DFT results

Within DFT-r2SCAN, K4Au2PBi [Amm2] is found to have an enthalpy of formation of -0.6 eV atom⁻¹. Within DFT-r2SCAN, tetragonal PbSe5Sr4 [I4/mmm, #139] is found to have a hole effective mass m_h* harmonically averaged over directions of 0.246 mₑ. monoclinic HgMg2S4Zn [Cm, #8] (+1.5% biaxial strain in the (010) plane) was studied in DFT-HSE06, where its average volume per atom equals 23 Å³ per atom. Within DFT-PBEsol, Ti2VCN2 [I4mm] (at 8 GPa) is found to have an average volume per atom of 9 Å³ per atom.